crystal; symmetry; system; theory; remark; result
amorphous Ga2O3; -; "O atom (bonded to 3 Ga; 2.55 Å from the defect) (the lower in coupling of 2 such) at an O vacancy holding one H (charge -1; as H on metal; the missing O was bonded to 3 Ga; nearest metals Ga at 1.6 Å, Ga at 1.9 Å, Ga at 2.4 Å, Ga at 3.2 Å and Ga at 3.5 Å)"; DFT-r2SCAN; "such values missed their lab check; a learned potential made the glass; metals trap two of the electrons, and in HSE06 such forms are almost never as stable as charge +1"; "C_Q(¹⁷O) 5.91 MHz; quadrupolar asymmetry parameter ηQ 0.42"
non-crystalline SiO2 with 4.1 surface OH groups per square nanometer; -; WCl5 adsorbed, 1.45 nm² cell; transition-state theory on rev-vdW-DF2//r2SCAN+rVV10; "not checked against measurements; one patch of a glass that a learned potential made; the slab has a lower form"; "activation energy of non-dissociative desorption at 250 °C (Arrhenius) 0.91 eV; common logarithm of k_des in s⁻¹ for the molecularly adsorbed species leaving intact at 150 °C 7.2; common logarithm of k_des in s⁻¹ for the molecularly adsorbed species leaving intact at 250 °C 9.3; common logarithm of k_des in s⁻¹ for the molecularly adsorbed species leaving intact at 350 °C 10.7; common logarithm of k_des in s⁻¹ for the molecularly adsorbed species leaving intact at 450 °C 11.7"
SiH4/m-WO3(001) (clean surface); -; coverage 0.92 per nm², intact; r2SCAN+rVV10; at best metastable, as a reacted form is lower in r2SCAN+rVV10; "substrate deformation energy E_def,sub 0.05 eV; deformation energy of the adsorbate 0.03 eV; interaction energy between the deformed adsorbate and the deformed surface -0.57 eV; nonlocal dispersion contribution to the adsorption energy -0.21 eV; adsorption ΔZPE 0.06 eV; harmonic wavenumber of the highest-frequency adsorbate mode 2282 cm⁻¹"
polar orthorhombic (Pca21) Hf0.5Zr0.5O2 with S on 3.12% of the anion sites; -; stress-free, one quasi-random Hf16Zr16O62S2 cell; r2SCAN+rVV10; -; "effective coordination number of hafnium 6.6; average first-shell bond length of Hf 2.140 Å; effective coordination number of zirconium 6.7; average first-shell bond length of Zr 2.155 Å; effective coordination number of oxygen 3.4; average first-shell bond length of O 2.143 Å"
Ta-Be compound Ta2Be17; R-3m; r2SCAN structure; HSE06 + Boltzmann transport with a constant mean free path; the same calculation in r2SCAN missed its lab check; "single-band carrier concentration at 295 K from the absolute value of the mean RH 2.12 ×10²² cm⁻³; μH/λ at 295 K (mean free path λ in nm) 1.89 cm² V⁻¹ s⁻¹"
one added water molecule (whole or as two hydroxyls) in amorphous In-Ga oxide (In:Ga = 1:1); -; at a site beside a void where it rests at charge 0 as two hydroxyls, with O bonded to In at 2.16 Å, In at 2.31 Å, In at 2.50 Å, and O bonded to Ga at 1.95 Å, In at 2.35 Å, In at 2.38 Å, Fermi level at the conduction band minimum, against water vapour; HISS; "a learned potential made the glass; not checked against measurements, and a related check on crystals missed; without dispersion; one site in one model"; defect formation energy, q = 0 -0.85 eV
interstitial Cl in amorphous InGaZnO4 of low density (5.24 g/cm³); -; charge -1, as a chloride ion, with Cl bonded to Zn at 2.47 Å, In at 2.68 Å; DFT-r2SCAN; a learned potential made the glass; "highest harmonic frequency from a partial Hessian of the defect atoms only 236 cm⁻¹; net charge on that Cl (Bader partitioning) -0.71 e"
planar-constrained layered hexagonal phase of GaN with 8.33% of the cations replaced by Be and 8.33% of the anions by O; -; stress-free, one quasi-random Ga44Be4N44O4 cell; r2SCAN+rVV10; not checked against measurements; "unit-cell parameter a 3.256 Å; c-axis lattice constant 4.748 Å"
wurtzite GaN with Y on 4.17% of the cation sites; -; stress-free, one quasi-random Ga46Y2N48 cell; DFT-r2SCAN; not checked against measurements; longitudinal bulk acoustic wave velocity along the c axis, open circuit 7.84 km s⁻¹
the reaction Si2Cl6* → 2 SiCl3* on Co/Si-terminated CoSi(100); -; -; rev-vdW-DF2; not checked against measurements; reaction energy E_rxn, non-interacting separate adsorbates -1.21 eV
clean tungsten (110) surface; -; ordered monolayer of the amine C4H11N (R-NH2 → RNH2*, R = butyl), 3.54 molecules per nm², 1 per cell; r2SCAN+rVV10 on rev-vdW-DF2 geometries; not checked against measurements; "SAM formation energy per molecule vs the unfunctionalized surface and gas-phase precursor (negative if exothermic) -1.55 eV; work function of the bare surface 5.01 eV"
unsupported (110) nanosheet comprising 2 cationic layers of t-ZrO2 (P42/nmc); -; indexed on a 3.6 × 3.6 × 5.2 Å cell, in-plane lattice relaxed, with areas as cut, bare, held to its symmetry; r2SCAN+rVV10; "not checked against measurements; the film left that phase as it relaxed, and what it became depends on the search"; effective co-ordination number of cation layer 1, counting inwards from each face and averaging the two 6.9